{"compound": "AlN", "space_group": "F-43m, cubic", "system": "tensile axis ∥ [100], all other σij = 0", "method": "r²SCAN", "strain perpendicular to both the pulling direction and [010] at 1% axial extension [%]": -0.3, "strain perpendicular to both the pulling direction and [010] at 2.5% axial extension [%]": -0.8, "strain perpendicular to both the pulling direction and [010] at 5% axial extension [%]": -1.5, "strain perpendicular to both the pulling direction and [010] at 7.5% axial extension [%]": -2.2, "strain perpendicular to both the pulling direction and [010] at 10% axial extension [%]": -2.8, "strain perpendicular to both the pulling direction and [010] at 12.5% axial extension [%]": -3.2}
{"compound": "Ge3N4", "space_group": "P63/m, hexagonal", "system": "isostructural with β-Si3N4, [0001] tensile strain under uniaxial stress conditions", "method": "r²SCAN", "lateral strain in the [2-1-10] direction at 1% elongation [%]": -0.2, "lateral strain in the [2-1-10] direction at 2.5% elongation [%]": -0.5, "lateral strain in the [2-1-10] direction at 5% elongation [%]": -1.0, "lateral strain in the [2-1-10] direction at 7.5% elongation [%]": -1.5, "lateral strain in the [2-1-10] direction at 10% elongation [%]": -2.0, "lateral strain in the [2-1-10] direction at 12.5% elongation [%]": -2.6}
{"compound": "ZnS", "space_group": "P63mc, hexagonal", "system": "B4 structure, tensile axis ∥ [2-1-10], uniaxial stress state", "method": "r²SCAN", "lateral strain in the [0001] direction at 1% elongation [%]": -0.2, "lateral strain in the [0001] direction at 2.5% elongation [%]": -0.5, "lateral strain in the [0001] direction at 5% elongation [%]": -1.0, "lateral strain in the [0001] direction at 7.5% elongation [%]": -1.5, "lateral strain in the [0001] direction at 10% elongation [%]": -2.0, "lateral strain in the [0001] direction at 12.5% elongation [%]": -2.5}
{"compound": "Cu", "space_group": "Fm-3m, cubic", "system": "ordered alloy with Te substituting for 1 of 16 Cu atoms, Cu15Te (neutral, Im-3m), loaded in tension along [110] with the transverse and shear stresses relaxed", "method": "r²SCAN", "lateral strain in the [001] direction at 10% elongation [%]": -10.3}